homogeneous gas reaction in which WHBr4 and SiH4 swap ligands to yield WH2Br3 and SiH3Br
functional: CCSD(T)//ωB97X-D3(BJ)
remark: not checked against measurements; strong spin-orbit coupling is left out
ΔrH(298 K): -2.7 kJ/mol

monoclinic HfO2, O vacancy adjacent to Mg at the Hf position, O site type: 3 × Hf at mean 2.08 Å, spin polarization 1 μB at q = +1 and 0 μB at q = 0
functional: r²SCAN
remark: one charge is never the lowest (negative U); such barriers missed their lab check, and real ones can be far lower
classical e⁻ capture barrier (CCD curve crossing, q_initial = +1): 1.76 eV

dissociation of adsorbed CH2NH2 into CH2NH* and H* on Al-terminated Ni2Al3(10-11)
functional: harmonic transition-state theory on RPBE//rev-vdW-DF2
log10(k1/s⁻¹), forward step, T = 200 °C: 3.4
log10(k1/s⁻¹), forward step, T = 300 °C: 5.1
log10(k1/s⁻¹), forward step, T = 400 °C: 6.4
log10 of the reverse rate constant in s⁻¹ at 300 °C, per site at unit coverages: 1.3

otherwise H-covered Si(110), band of the bend of SiH bonded to three Si (8 modes per cell) beside the reacting site before the step BCl3(g) → BCl2* + Cl* (at two bonded surface atoms (bare Si and bare Si)), 1.3 nm² cell
functional: GGA-PBEsol
remark: not checked against measurements; rough, from few k-points
total in-plane IR intensity per cell (both components added): 2200 km/mol

reaction H2O + Sn(OH)(CH3)2(OSn(OH)2(CH3)) → Sn(OH)2(CH3)2 + Sn(OH)3(CH3) in aqueous solution, un-ionized molecules at 1 M in pure water, without explicit solvation
functional: r²SCAN-D4/SMD//B3LYP-D4
remark: checked against only a few measurements
Gibbs free energy of reaction at 25 °C: -4.5 kJ/mol

otherwise H-covered Ge(110), reaction AsH2* + H* → AsH* + H2(g) (elimination from an adsorbed fragment; the group's H leaves with the other site's H) at two bonded surface atoms (Ge-AsH2 and Ge-H), 1.36 nm² cell
functional: HSE06-D3(BJ)//r²SCAN+rVV10
remark: not checked against measurements; the path's product lies well above the lowest
reverse barrier height with respect to the products in their adsorbed state: 0.11 eV

amorphous Ga-Zn oxide (Ga:Zn = 1:5), Ga atom (with a share of the trapped electrons; neighbours O at 1.91, 1.98 and 1.99 Å; nearest metal Zn at 2.44 Å; 1.62 Å from the defect) at an O vacancy holding one H (charge -1; as H on metal; the missing O was bonded to 1 Ga and 3 Zn; nearest metals Ga at 1.6 Å, Zn at 1.8 Å, Zn at 2.1 Å, Zn at 2.7 Å and Ga at 3.2 Å)
functional: r²SCAN
remark: a learned potential made the glass; metals trap two of the electrons, and in HSE06 such forms are almost never as stable as charge +1
sphere-projected s population difference for the same atom (defective minus defect-free): 0.13

Al(CH3)Cl* → Al(CH3)* + Cl* step on the (001) face of Al/Cu-terminated η2-CuAl, indexed with b < c < a
functional: rev-vdW-DF2
remark: this method missed its lab check
Ea from the adsorbed reactant: 0.53 eV